## Rb4MnBr6 [R-3c]
r2SCAN+U+rVV10 results
bulk over shear modulus: 1.72
longitudinal sound speed: 2.84 km/s
transverse sound speed: 1.62 km/s
mean sound speed: 1.80 km/s
Debye temperature: 164 K
minimum lattice thermal conductivity: 0.32 W/(m K)

## Mn3N2 [R-3c]
r2SCAN meta-GGA results
bulk over shear modulus: 1.55
longitudinal sound speed: 5.79 km/s
transverse sound speed: 3.41 km/s
mean sound speed: 3.78 km/s
Debye temperature: 510 K
minimum lattice thermal conductivity: 1.4 W/(m K)

## Na3Li3Sc2F12 [Ia-3d]
r2SCAN meta-GGA results
bulk over shear modulus: 1.95
longitudinal sound speed: 5.22 km/s
transverse sound speed: 2.88 km/s
mean sound speed: 3.21 km/s
Debye temperature: 415 K
minimum lattice thermal conductivity: 1.2 W/(m K)

## VAs [Cmcm]
r2SCAN meta-GGA results
remark: metallic, and in good metals electrons carry most of the heat
bulk over shear modulus: 1.37
longitudinal sound speed: 5.79 km/s
transverse sound speed: 3.52 km/s
mean sound speed: 3.89 km/s
Debye temperature: 457 K
minimum lattice thermal conductivity: 1.1 W/(m K)

## Zr4AgAu3 [P4mm]
r2SCAN meta-GGA results
remark: metallic, and in good metals electrons carry most of the heat
bulk over shear modulus: 2.28
longitudinal sound speed: 4.35 km/s
transverse sound speed: 2.29 km/s
mean sound speed: 2.56 km/s
Debye temperature: 281 K
minimum lattice thermal conductivity: 0.68 W/(m K)

## Tl3AsS4 [Pnma]
r2SCAN+rVV10 results
bulk over shear modulus: 3.50
longitudinal sound speed: 2.24 km/s
transverse sound speed: 1.02 km/s
mean sound speed: 1.15 km/s
Debye temperature: 114 K
minimum lattice thermal conductivity: 0.26 W/(m K)

## ordered Hg0.5Zn0.5S [I-42d]
r2SCAN meta-GGA results
bulk over shear modulus: 2.87
longitudinal sound speed: 4.05 km/s
transverse sound speed: 1.97 km/s
mean sound speed: 2.22 km/s
Debye temperature: 234 K
minimum lattice thermal conductivity: 0.56 W/(m K)

## CaBiRhO6 [P-31c]
r2SCAN meta-GGA results
bulk over shear modulus: 2.26
longitudinal sound speed: 5.10 km/s
transverse sound speed: 2.69 km/s
mean sound speed: 3.01 km/s
Debye temperature: 375 K
minimum lattice thermal conductivity: 1.0 W/(m K)